DFT results

According to r2SCAN+rVV10//rev-vdW-DF2, the reaction Ru(EtCp)2(g) + 7 N2H4(g) → Ru(s) + 14 HCN(g) + 16 H2(g) (remark: this method missed its lab check, putting depositions too far uphill) has a reaction energy (electronic) of 20.00 eV, a reaction free energy at 200 °C with each gas at 1 bar of 0.70 eV, a reaction free energy at 300 °C with each gas at 1 bar of -2.40 eV and a reaction free energy at 400 °C with each gas at 1 bar of -5.54 eV.